Simulation summary

At the HSE06 hybrid DFT level, interstitial O near the orthorhombic Hf₀.₅Zr₀.₅O₂(100)/amorphous Al₂O₃ interface (4.1 Å inside a-Al₂O₃ from interface 1, Al coordination number 3 (q = 0) and 3 (q = -2)) (remark: one site in one model; a metastable level; the defect moves or rebonds away from this site; its depth differs with its charge; this method missed its lab check) shows an ε(0/-1) above the valence band of orthorhombic-phase Hf₀.₅Zr₀.₅O₂ of 2.81 eV, an E_C − ε(0/-1) for orthorhombic Hf₀.₅Zr₀.₅O₂ of 2.75 eV, an E_t − E_v (0/-1), a-Al₂O₃ of 2.33 eV and a depth of the (0/-1) defect level below the conduction band edge of amorphous Al₂O₃ of 3.11 eV. According to binary-encounter-Bethe (BEB) theory on G0W0 levels//ωB97X-D3(BJ), gaseous WH2F (name: fluorodihydridotungsten) (remark: not checked against measurements) has an electron collisional ionisation rate coefficient in a Maxwellian plasma with kT_e = 2 eV of 3.5e-16 m³/s, an electron collisional ionisation rate coefficient in a Maxwellian plasma with kT_e = 3 eV of 2.4e-15 m³/s, an electron collisional ionisation rate coefficient in a Maxwellian plasma with kT_e = 5 eV of 1.4e-14 m³/s and an electron collisional ionisation rate coefficient in a Maxwellian plasma with kT_e = 10 eV of 6.2e-14 m³/s. According to HSE06 on r2SCAN geometries, an In atom (bonded to 6 O; 2.10 Å from the defect) at an O vacancy (charge +2; the missing O was bonded to 3 In and 1 Ga; nearest metals In at 2.1 Å, Ga at 2.4 Å, In at 2.5 Å, In at 2.7 Å and Ga at 3.3 Å) in amorphous oxide of In and Ga in the atomic ratio 3:1 (remark: such values missed their lab check, which had only other elements; a learned potential made the glass) has a ¹¹⁵In quadrupolar coupling constant C_Q of 82 MHz. According to LAK on r2SCAN geometries, an O atom (bonded to 2 In and 1 Ga; to 2 In and 2 Ga without the defect; 2.13 Å from the defect) at an O vacancy holding one H (charge +1; as H on metal; the missing O was bonded to 3 In and 1 Ga; nearest metals In at 2.2 Å, In at 2.2 Å, In at 2.2 Å, Ga at 2.3 Å and Ga at 4.0 Å) in amorphous oxide of In and Ga in the atomic ratio 2:1 (remark: such values missed their lab check; a learned potential made the glass) has a nuclear quadrupole coupling constant C_Q of ¹⁷O of 5.03 MHz. At the RPBE on rescaled r2SCAN geometries level, a free-standing wire, 1.06 nm across and running along [2-1-10], of trigonal Al₃Cu₂ [P-3m1, no. 164] (25 atoms per unit cell, composition Al₁₅Cu₁₀, T = 300 K, transport along the wire axis) (remark: not checked against measurements; run without spin, though it may be magnetic) shows a ballistic conductance at E − E_F = -0.2 eV of 8.24 G₀, a ballistic conductance at E − E_F = -0.1 eV of 7.81 G₀, a ballistic conductance at E − E_F = +0.1 eV of 7.92 G₀ and a ballistic conductance at E − E_F = +0.2 eV of 8.03 G₀. At the DFT (PBEsol) level, the band of the C-C stretch of CH bonded to two C and Ru (the lower in wavenumber of 2 such; one mode per cell) at the reacting site after the step Si-H* + RuCp2 → Si-Ru(C5H5)* + CpH on Si(100)-(2×1) with the dangling bond of each dimer atom saturated by H (cell area 1.2 nm²) (remark: not checked against measurements; the product may have lower forms) shows an infrared band strength per cell for out-of-plane polarisation of 3.6 km/mol. According to r2SCAN meta-GGA, La on Si's site near the interface of SiO2 on the polar faces of 4H-SiC (3.0 Å into the amorphous SiO2 from interface 2, the C face, (000-1), of 4H-SiC against SiO2, at a site bonded to 1 C + 3 O, Fermi level at the VBM of 4H-SiC, against double hcp La and Si) (remark: one site in one model; includes a wider rearrangement of the stack; not converged with the cell's size; not checked against measurements) has a formation energy of the +1 charge state of -0.22 eV. According to r2SCAN+rVV10, initially bare Cu(100), after adsorbing 1.0 S per nm² (1.01 nm² cell) (remark: from a provisional projection) has a mean ICOHP per S–Cu bond, added S with 4 Cu neighbours of -1.93 eV and an ICOBI-derived mean bond order of S–Cu bonds formed by added S having 4 Cu in the first coordination shell of 0.27.